First-principles data

the Bethe-Salpeter equation for an X-ray absorption spectrum (on r²SCAN's bands) run on Li2 O3 Si1 (Cmc2_1) (remark: at one of O's 2 sites) finished: cross-section at the first peak of the O K edge by the Bethe-Salpeter equation = 2.76 Mb
r2SCAN run on C1 Se1 Ti2 (P6_3/mmc) finished: energy of formation = -1.22 eV per atom
r²SCAN+U run on Sr2NiUO6 (strontium nickel uranium oxide) (P2_1/c), (0 1 1) facet finished: surface energy = 1.01 J/m²
r2SCAN run on B1 Ca1 O4 Y1 (Pnma) finished: static permittivity = 10.1
TASK run on AlTe (aluminum telluride) (P6_3/mmc) finished: computed excess of the least direct gap over the band gap in TASK = 1.13 eV
HSE06 run on Rb2NaCrCl6 (rubidium sodium chromium chloride) (Fm-3m) finished: energy of formation = -1.84 eV per atom
r2SCAN run on ErNiRh2B (P4/mmm), (212) surface, no spin finished: work function = 4.16 eV
r²SCANh run on Ca2HoTaO6 (calcium holmium tantalum oxide) (P2_1/c) finished: energy of formation = -3.50 eV per atom
HSE06 run on NaGaTe2 (I4/mcm), carriers: holes finished: hole mass in HSE06 without spin-orbit coupling, in the lightest direction = 0.42 mₑ, hole mass in HSE06 without spin-orbit coupling, in the heaviest direction = 0.99 mₑ, assured density-of-states mass of the holes in HSE06 without spin-orbit coupling = 1.44 mₑ, complexity factor of the holes in HSE06 without spin-orbit coupling = 4.7, assured complexity factor of the holes in HSE06 without spin-orbit coupling = 4.7, least vertical distance from the holes' band to the next, near its edge, in HSE06 without spin-orbit coupling = 0.24 eV
B3LYP run on Ti2SnO6 (P-31m) finished: computed least direct gap = 4.18 eV, computed band gap with spin-orbit coupling = 3.70 eV, density = 5.23 g/cm³, energy above competing phases = 72 meV/atom
vdW-DF-cx run on Pt-Au compound Pt4Au5 (I4/mmm) finished: volume = 16.2 Å³ per atom
r²SCAN's bands fitted to HSE06's (with spin-orbit coupling) run on Sr3P2 (strontium phosphide) (I-42d), temperature: 600, bands: hse06, doping: 20 finished: band gap of the bands used, in HSE06 with spin-orbit coupling, negative for an overlap = 0.65 eV